The reaction Si-F + NH3 → Si-NH2 + HF of one molecule with one Si-F bond in amorphous fluorinated silicon oxide (SiOF) with 7 at.% fluorine (simulation cell Si36F8O68) (one typical 1.58 Å bond, first coordination shell of the target Si: 1 × F at 1.58 Å and 3 × O at 1.60, 1.61, 1.61 Å, leaving F 1-fold coordinated by Si) was studied in r2SCAN on r2SCAN+rVV10 geometries (remark: the same calculation in r2SCAN+rVV10 missed its lab check on reaction energies; the glass is a bond-switching model), where its reaction energy (from the free gas and the empty glass, with the by-product removed to the gas, negative if favourable) equals 0.88 eV. decomposition of adsorbed CF3C(O)CCO to adsorbed CC(CF3)O and adsorbed CO on the Ir(211) surface was studied in rev-vdW-DF2 (remark: not checked against measurements), where its reaction energy (each species adsorbed separately) equals -1.22 eV. The reaction O-H* + HfCp2Cl2 → O-Hf(C5H5)Cl2* + CpH (HfCp2Cl2 = dichlorobis(cyclopentadienyl)hafnium) on a-Al2O3 with a surface OH coverage of 7.2 per nm² (1.11 nm² periodic slab model) was studied in optB88-vdW//r2SCAN+rVV10 (remark: not checked against measurements; one patch of a glass that a learned potential made; the slab has a lower form), where its reaction energy (from the separated reactants to the adsorbed products) equals -1.70 eV, its reaction energy (from the separated reactants to the separated products) equals -1.02 eV and its desorption energy of the gaseous product equals 0.68 eV. The reaction Hf(MeCp)2Me2 → Hf(MeCp)2Me* + Me* (Hf(MeCp)2Me2 = dimethylbis(methylcyclopentadienyl)hafnium) on hydroxylated monoclinic ZrO2(-111), with 4.5 bridging OH per nm² (1.33 nm² cell) was studied in ωB97M-V//r2SCAN+rVV10 (remark: not checked against measurements), where its reaction energy (from the separated reactants to the adsorbed products, with the surface annealed) equals -1.51 eV.